[r2SCAN meta-GGA] SrAlSi5O2N7 in P1: formation energy = -1.7 eV per atom
[the study of a defect (r2SCAN, against HSE06's band edges)] β-bismuth niobate, Cu interstitial: defect's formation energy in mid-gap, under the growth that favours it = 1.24 eV, interstitial's formation energy in mid-gap, from its element = 1.24 eV
[the study of a defect (r2SCAN, against HSE06's band edges)] anatase titanium dioxide, Na interstitial: defect's formation energy in mid-gap, under the growth that favours it = -0.16 eV, interstitial's formation energy in mid-gap, from its element = -1.60 eV
[HSE06+D3] AgGaTe2 in I-42d: net magnetic moment = 0.0 μB per atom
[r2SCANh] TiSn15O32 in Fmmm: formation energy = -2.0 eV per atom
[r2SCAN+rVV10] La3Pt4Al7 in C2/m, (0 0 1) facet: work function = 3.8 eV
[r2SCAN meta-GGA] Ti5Se4 in I4/m, (1 1 0) facet: adsorption energy of whole H2 in r2SCAN = -0.21 eV
[DFT-LDA] Hf5TaC4 in C2/m: theoretical band gap = 0.0 eV